Simulation summary

compound & symmetry & theory & result \\
\hline
Ag1 I5 Tl3 & P$\bar{6}$2c & r²SCAN+rVV10 shifted to the HSE06 gap & α$_{direct}$ at λ = 589 nm 26 per μm \\
Al1 Ga2 Ni1 Pt2 Zr3 & Amm2 & r²SCAN & platinum electric field gradient (V$_{zz}$) 31.1 ×10²¹ V/m²; η$_{Q}$(Pt) 0.24 \\
Ba2 Ge1 Ir3 O12 & R$\bar{3}$m & r²SCAN & germanium electric field gradient (V$_{zz}$) 0.13 ×10²¹ V/m²; η$_{Q}$(Ge) 0.00 \\
PbBi2Te4 on SnS2 & - & r²SCAN+rVV10 with HSE06 band edges & conduction band offset of the top layer with respect to the bottom layer -0.312 eV \\